Computed values

| compound | space group | method | bulk modulus [GPa] |
|---|---|---|---|
| Ti3HfC2S2 | P3m1 | r²SCAN | 184 |
| ZnRh6Mo | P4/mmm | r²SCAN | 256 |